First-principles data

## CH3 on PF3-precovered Ru(0001) (2.9 PF3/nm²), supercell area of 1.02 nm²
optB88-vdW//rev-vdW-DF2 results
remark: the same calculation in rev-vdW-DF2 missed its lab check on clean surfaces
energy of adsorption (negative = exothermic): -2.36 eV
adsorption energy penalty vs. the clean surface (positive = weaker binding): -0.03 eV

## C2H6 adsorbed on RuAl(110) exposing both Al and Ru atoms
rev-vdW-DF2 results
remark: this method missed its lab check
energy of adsorption (negative = exothermic): -0.37 eV
formation energy relative to CH4(g) and H2(g): 0.35 eV

## monatomic iodine adsorbed on the (111) facet of Rh after adsorption of ethyl-Cp groups to an areal density of 1.9 nm⁻², supercell area of 1.57 nm²
r²SCAN+rVV10//rev-vdW-DF2 results
remark: the same calculation in rev-vdW-DF2 missed its lab check on clean surfaces; the slab's lower magnetic state isn't used
energy of adsorption (negative = exothermic): -3.49 eV

## Ir(C2H4)2(C5H7O2) on NH-precovered Ir(211) (7.7 NH per nm²), 1.82 nm² cell, acac: acetylacetonate
rev-vdW-DF2 results
remark: this method missed its lab check on clean surfaces
energy of adsorption (negative = exothermic): -1.46 eV

## CF4/In0.5Ga0.5As(110), clean surface, coverage 0.69 × 10¹⁴ cm⁻², molecular state
ωB97M-V//r²SCAN+rVV10 results
remark: the same calculation in r2SCAN+rVV10 missed its lab check; the alloy is an ordered stand-in
adsorption energy, defined as E(adsorbate/surface) − E(surface) − E(free adsorbate): -0.25 eV

## Al(C2H5)3 adsorbed on Al-terminated D023-ZrAl3(110)
rev-vdW-DF2 results
remark: this method missed its lab check; some starts fell apart, so it may be short-lived
energy of adsorption (negative = exothermic): -1.38 eV
formation energy relative to Al(s), CH4(g) and H2(g): 3.03 eV

## Al(N(CH3)2)3 adsorbed on Al/Ni-terminated NiAl(110) precovered with 3.7 PF3 per nm², supercell area of 1.64 nm²
optB88-vdW//rev-vdW-DF2 results
remark: the same calculation in rev-vdW-DF2 missed its lab check on clean surfaces; the layer rearranges into a higher form than its reference, and a lower one may exist
energy of adsorption (negative = exothermic): -1.63 eV
adsorption energy penalty vs. the clean surface (positive = weaker binding): 1.06 eV

## SiH(NMe2)3 adsorbed on fluorinated β-Ga2O3(010), with 2.9 terminal F and 8.7 bridging F per nm², coverage 0.73 × 10¹⁴ cm⁻², molecular state
r²SCAN+rVV10 in VASP results
remark: not checked against measurements; the surface is metastable, as it has a lower form
adsorption energy, defined as E(adsorbate/surface) − E(surface) − E(free adsorbate): -2.98 eV

## MoOBr on (110)-oriented tetragonal MoSi2 with a mixed Mo/Si terminating layer
r²SCAN+rVV10//rev-vdW-DF2 results
remark: the same calculation in rev-vdW-DF2 missed its lab check
energy of adsorption (negative = exothermic): -5.43 eV
formation energy taking Mo(s), HBr(g), H2O(g) and H2(g) as the reference states: -2.23 eV

## C2H6/AlN(10-10), clean surface, coverage 1.08 × 10¹⁴ cm⁻², molecular state
r²SCAN+rVV10 results
remark: not checked against measurements
adsorption energy, defined as E(adsorbate/surface) − E(surface) − E(free adsorbate): -0.51 eV

## Si2H6 on the pristine bixbyite Y2O3 (111) surface, coverage 0.52 × 10¹⁴ cm⁻², molecular state
ωB97M-V//r²SCAN+rVV10 results
remark: not checked against measurements; at best metastable, as a reacted form is lower in r2SCAN+rVV10
adsorption energy, defined as E(adsorbate/surface) − E(surface) − E(free adsorbate): -1.44 eV

## NO/Mo(110) with 1.7 preadsorbed C6H5C2H5 per nm², 1.75 nm² cell, PhEt: ethylbenzene
RPBE//rev-vdW-DF2 results
remark: the same calculation in rev-vdW-DF2 missed its lab check on clean surfaces; the search may have missed a lower arrangement of the layer
energy of adsorption (negative = exothermic): -2.96 eV

## SiMe3(NMe2) adsorbed on fluorinated α-Al2O3(0001), with 5.1 terminal F and 5.1 bridging F per nm², coverage 0.73 × 10¹⁴ cm⁻², molecular state
HSE06-D3//r²SCAN+rVV10 results
remark: not checked against measurements; a bond of the surface opens
adsorption energy, defined as E(adsorbate/surface) − E(surface) − E(free adsorbate): -1.58 eV

## SiH3OC(CH3)(CHC(CH3)(O)) adsorbed on Ni/Si-terminated NiSi(010) (axes b < a < c)
rev-vdW-DF2 results
remark: this method missed its lab check; a lower, chelated state may have been missed
energy of adsorption (negative = exothermic): -3.08 eV
ΔE_form (ref. CH4(g), H2O(g), SiH4(g), H2(g)): 2.06 eV

## atomic Cl adsorbed on Si-terminated TaSi2(10-12) precovered with 7.9 CH3O per nm², 1.53 nm² cell
RPBE//rev-vdW-DF2 results
remark: the same calculation in rev-vdW-DF2 missed its lab check on clean surfaces; the surface itself rearranges; the layer rearranges into a lower form than its reference; an adsorbed state may be short-lived; the layer has a lower arrangement that the search missed; the search may have missed a lower arrangement of the layer; may include a further rebuilding of the surface
energy of adsorption (negative = exothermic): -2.44 eV

## HNMe2 adsorbed on InP(100)-(2×2), ending in P dimers with one H each, coverage 0.72 × 10¹⁴ cm⁻², molecular state
ωB97M-V//r²SCAN+rVV10 results
remark: not checked against measurements
adsorption energy, defined as E(adsorbate/surface) − E(surface) − E(free adsorbate): -0.69 eV

## HCl adsorbed on Si-terminated PtSi(011) (b < a < c) precovered with 10.1 F nm⁻², supercell area of 1.58 nm²
optB88-vdW//rev-vdW-DF2 results
remark: the same calculation in rev-vdW-DF2 missed its lab check on clean surfaces; the surface itself rearranges; the layer rearranges into a lower form than its reference; an adsorbed state may be short-lived; the layer has a lower arrangement that the search missed; may include a further rebuilding of the surface
energy of adsorption (negative = exothermic): -0.18 eV
adsorption energy penalty vs. the clean surface (positive = weaker binding): 0.10 eV

## HCHO on the (001) face of Al/Cu-terminated η2-CuAl in the b < c < a setting
rev-vdW-DF2 results
remark: this method missed its lab check
energy of adsorption (negative = exothermic): -2.18 eV
ΔEf (vs. CH4(g), H2O(g), H2(g)): 0.15 eV

## Ti(OiPr)4 adsorbed on fluorinated rutile TiO2(110), with 5.2 terminal F and 5.2 bridging F per nm², coverage 0.65 × 10¹⁴ cm⁻², molecular state
rev-vdW-DF2//r²SCAN+rVV10 results
remark: not checked against measurements; partly dissociated, with a bond stretched by over 18%; depends on the slab's thickness; the surface is metastable, as it has a lower form; at best metastable, as a reacted form is lower in r2SCAN+rVV10
adsorption energy, defined as E(adsorbate/surface) − E(surface) − E(free adsorbate): -0.69 eV

## Al(CH3CH(CH2)CH3)2(CH2CHCH2) adsorbed on Al-terminated Ni2Al3(10-11)
rev-vdW-DF2 results
remark: this method missed its lab check; some starts fell apart, so it may be short-lived
energy of adsorption (negative = exothermic): -2.44 eV
formation energy relative to Al(s), CH4(g) and H2(g): 6.04 eV

## CF2 adsorbed on hydroxylated monoclinic ZrO2(001), with 7.5 bridging OH per nm², coverage 0.93 per nm², intact
RPBE-D3//r²SCAN+rVV10 results
remark: not checked against measurements; at best metastable, as a reacted form is lower in r2SCAN+rVV10
adsorption energy, defined as E(adsorbate/surface) − E(surface) − E(free adsorbate): -0.93 eV

## GaMe3 adsorbed on bare WC(0001), ending in W, coverage 1.14 × 10¹⁴ cm⁻², molecular state
r²SCAN+rVV10 results
remark: this method missed its lab check; at best metastable, as a reacted form is lower in r2SCAN+rVV10
adsorption energy, defined as E(adsorbate/surface) − E(surface) − E(free adsorbate): -2.17 eV

## cyclo[C(CCH2)CHCHCHCH] adsorbed on Ru/Si-terminated CsCl-type RuSi(110) precovered with 14.4 Si per nm², supercell area of 0.97 nm²
rev-vdW-DF2 results
remark: this method missed its lab check on clean surfaces
energy of adsorption (negative = exothermic): -2.41 eV
adsorption energy penalty vs. the clean surface (positive = weaker binding): 0.19 eV

## AlH(CH3)2 adsorbed on the mixed aluminum/iridium-terminated (110) face of IrAl already covered with 7.8 chlorine atoms per square nanometer, supercell area of 1.02 nm²
r²SCAN+rVV10//rev-vdW-DF2 results
remark: the same calculation in rev-vdW-DF2 missed its lab check on clean surfaces; an adsorbed state may be short-lived; it may split as it lands
energy of adsorption (negative = exothermic): -1.93 eV